DFT results

We ran PBE on a neutral vacant C site (Va_{C}) (site 1 of 3) in LiBC5 (Amm2, orthorhombic) (vs. pure elements, 28 atoms/cell) and found that its formation energy is 6.70 eV.
When a neutral Te-on-Cd antisite in Cd4TeSe3 (P-43m) (32-atom cell, from the pure elements) is calculated with vdW-DF2 (remark: doubtful: it includes the strain energy of another functional's geometry), the formation energy is 3.06 eV.
We ran SevenNet-l3i5 (machine-learned potential) on neutral H at an interstitial site (H_{i}) in ordered GaP0.25Sb0.75 (Amm2, orthorhombic) (vs. pure elements, 32 atoms/cell) and found that its formation energy is 0.48 eV.
We ran revTPSS on neutral S on the Sn site (S_{Sn}) in HfSnS4 (P-3m1, trigonal) (vs. pure elements, 24 atoms/cell) (remark: doubtful: it includes the strain energy of another functional's geometry) and found that its formation energy is 3.40 eV.
When a neutral vacant Al site (Va_{Al}) in B2 ruthenium monoaluminide (Pm-3m, cubic) (ruthenium-rich, 32 atoms/cell) is calculated with r²SCAN, the formation energy is 3.23 eV.
We ran LDA on neutral Sb on the Ga site (Sb_{Ga}) in GaAl2Sb3 (P3m1, trigonal) (vs. pure elements, 24 atoms/cell) (remark: doubtful: it includes the strain energy of another functional's geometry) and found that its formation energy is 1.45 eV.
When a neutral vacant W site (Va_{W}) (next to 3 C and 3 N) in NbW2CN2 (P3m1, trigonal) (vs. pure elements, 24 atoms/cell) is calculated with PBE, the formation energy is 2.59 eV.
We ran PBEsol on neutral Cu on the Zn site (Cu_{Zn}) in CuZnO2 (Pmma, orthorhombic) (vs. pure elements, 32 atoms/cell) and found that its formation energy is 0.97 eV.
We ran PET-MAD-S 1.6 (machine-learned potential) on a neutral vacant Al site (Va_{Al}) in ZrTaAlC (P-3m1, trigonal) (vs. pure elements, 32 atoms/cell) and found that its formation energy is 3.04 eV.
When a neutral vacant O site (Va_{O}) in tetragonal scheelite bismuth orthovanadate (vs. pure elements, 24 atoms/cell) is calculated with MS2 (remark: doubtful: it includes the strain energy of another functional's geometry), the formation energy is 3.83 eV.
When a neutral vacant Sn site (Va_{Sn}) (site 1 of 2) in SnGeSiN4 (Pm, monoclinic) (vs. pure elements, 28 atoms/cell) is calculated with optB88-vdW (remark: doubtful: it includes the strain energy of another functional's geometry), the formation energy is 6.67 eV.
We ran SCAN on a neutral Ga-on-As antisite (next to 3 Ga and 1 In) in InGaPAs (P3m1) (32-atom cell, from the pure elements) (remark: doubtful: it includes the strain energy of another functional's geometry) and found that its formation energy is 1.75 eV.
We ran r²SCAN on a neutral Al-on-In antisite in InAl3C3 (P-6m2) (28-atom cell, from the pure elements) and found that its formation energy is -0.75 eV.
We ran PET-OMat-S+D3(BJ) (machine-learned potential) on a neutral N vacancy (site 3 of 4) in Ge3N4 (P31c) (28-atom cell, N-rich) and found that its formation energy is 2.71 eV.
We ran PET-MAD-S 1.6 (machine-learned potential) on a neutral vacant Ta site (Va_{Ta}) in ordered Ta0.2Nb0.8N (P-6m2, hexagonal) (vs. pure elements, 40 atoms/cell) and found that its formation energy is 3.09 eV.
We ran PBE+D3(BJ) on a neutral vacant S site (Va_{S}) in ordered SnSe0.5S1.5 (P-3m1, trigonal) (vs. pure elements, 36 atoms/cell) and found that its formation energy is 1.93 eV.
We ran SevenNet-l3i5 (machine-learned potential) on neutral H at an interstitial site (H_{i}) in rooseveltite (bismuth(III) arsenate) (vs. pure elements, 24 atoms/cell) and found that its formation energy is 0.00 eV.
When a neutral vacant Mo site (Va_{Mo}) in SnMoS4 (P-6m2, hexagonal) (vs. pure elements, 24 atoms/cell) is calculated with rev-vdW-DF2, the formation energy is 5.95 eV.
When a neutral native La interstitial (La_{i}) in A-lanthanum(III) oxide (lanthanum-rich, 30 atoms/cell) is calculated with PET-OMat-S+D3(BJ) (machine-learned potential), the formation energy is 4.99 eV.
We ran PET-OMAD-S (machine-learned potential) on a neutral native Al interstitial (Al_{i}) in In4GaAlAs6 (P1, triclinic) (vs. pure elements, 24 atoms/cell) and found that its formation energy is 1.45 eV.
We ran PBEsol on neutral H at an interstitial site (H_{i}) in RuAl2 (I4/mmm, tetragonal) (aluminum-rich, 27 atoms/cell) and found that its formation energy is 0.78 eV.
When a neutral Te interstitial in Bi3SbTe6 (Cm) (30-atom cell, from the pure elements) is calculated with PBE+D3(BJ), the formation energy is 1.94 eV.
We ran r²SCAN on neutral H at an interstitial site (H_{i}) in In2GaTe3 (P-3m1, trigonal) (vs. pure elements, 24 atoms/cell) and found that its formation energy is 0.61 eV.
We ran r2SCAN+rVV10 on neutral H at an interstitial site (H_{i}) in NiAl2 (P-3m1, trigonal) (nickel-rich, 27 atoms/cell) (remark: doubtful: it includes the strain energy of another functional's geometry) and found that its formation energy is 0.27 eV.